Computed values

| Formula | Symmetry | Functional | Result |
|---|---|---|---|
| NiCo2F6 | P42/mnm | r2SCAN+U | field gradient Vzz (Ni) -1.32 ×10²¹ V/m²; field gradient's asymmetry (Ni) 0.12; quadrupole coupling size (Ni) 5.16 MHz; highest NQR line (Ni) 2.59 MHz; field gradient Vzz (Co) -9.89 ×10²¹ V/m²; field gradient's asymmetry (Co) 0.10 |
| Sc2Mn3Ir | C2/m | r2SCAN | field gradient Vzz (Sc) -1.14 ×10²¹ V/m²; field gradient's asymmetry (Sc) 0.23; quadrupole coupling size (Sc) 6.06 MHz; highest NQR line (Sc) 1.29 MHz |